{"compound": "Si", "system": "Tc at an interstitial site (Tc(i)), charge -1, spin 1, about Td symmetry, nucleus: Si with 4 Si at 2.35 to 2.36 Å, 8.17 Å from the atom with the most spin, mean of 12 alike", "method": "r2SCAN on HSE06 geometries", "remark": "sensitive to the k-mesh", "integrated spin magnetization in the atom's Voronoi volume [electrons]": 0.006}
{"compound": "monoclinic HfO2", "system": "N–N complex (N(O)–N(O)), charge +1, spin 1/2, on the O site with 3 Hf at a mean 2.08 Å and the O site with 3 Hf at a mean 2.08 Å, about C1 symmetry, nucleus: Hf with 6 O at 2.06 to 2.27 Å and 1 N at 2.20 Å, 3.01 Å from the atom with the most spin", "method": "HSE06", "integrated spin magnetization in the atom's Voronoi volume [electrons]": 0.031, "Ns↑ − Ns↓ in the atom's PAW sphere [electrons]": 0.002, "p-projected spin magnetization within the atom's PAW sphere [electrons]": 0.003, "d-orbital spin population in the atom's PAW sphere [electrons]": 0.027}
{"compound": "alpha-quartz SiO2", "system": "Pb-for-Si substitution (Pb(Si)), charge +1, spin 1/2, about C1 symmetry, nucleus: Si with 4 O at 1.60 to 1.64 Å, 3.79 Å from the atom with the most spin", "method": "HSE06", "remark": "HSE06, which gave the structure, may spread the hole too far", "integrated spin magnetization in the atom's Voronoi volume [electrons]": -0.001, "p-projected spin magnetization within the atom's PAW sphere [electrons]": -0.001}
{"compound": "rutile SnO2", "space_group": "P42/mnm", "system": "N-for-O substitution (N(O)), charge +3, spin 1, about C1 symmetry, nucleus: Sn with 4 O at 1.92 to 2.07 Å and 1 N at 2.22 Å, 2.22 Å from the atom with the most spin", "method": "r2SCAN on HSE06 geometries", "remark": "this charge is never the stable one", "integrated spin magnetization in the atom's Voronoi volume [electrons]": 0.022}
{"compound": "sinoite (Si2N2O)", "system": "Al–vacancy complex (Al(Si)–V(O)), charge 0, spin 1/2, about C1 symmetry, nucleus: Si with 3 N at 1.71 Å, with the most spin", "method": "r2SCAN on HSE06 geometries", "remark": "this charge is never the stable one", "integrated spin magnetization in the atom's Voronoi volume [electrons]": 0.435}
{"compound": "AlN", "system": "B–vacancy complex (B(Al)–V(Al)), charge 0, spin 3/2, about C1 symmetry, nucleus: Al with 4 N at 1.86 to 1.91 Å, 5.28 Å from the atom with the most spin", "method": "DD-PBE0 on HSE06 geometries", "integrated spin magnetization in the atom's Voronoi volume [electrons]": -0.002}
{"compound": "zinc-blende SiGe", "space_group": "F-43m", "system": "Cu on Si's site, an ordered alloy, charge 0, spin 1/2, about Cs symmetry, nucleus: Si with 4 Ge at 2.39 to 2.41 Å, 6.04 Å from the atom with the most spin, mean of 2 alike", "method": "PBEsol on HSE06 geometries", "remark": "not the lowest state that a search found; not HSE06's ground state; probably depends on the cell's size; a mean over unlike nuclei or directions; sensitive to the k-mesh", "integrated spin magnetization in the atom's Voronoi volume [electrons]": 0.021}
{"compound": "GaN", "system": "Ni at an interstitial site (Ni(i)), charge +1, spin 1/2, about Cs symmetry, nucleus: Ni with 3 N at 1.92 to 1.98 Å and 6 Ga at 2.31 to 2.46 Å, part of the defect and with the most spin", "method": "PBEsol on HSE06 geometries", "integrated spin magnetization in the atom's Voronoi volume [electrons]": 0.683}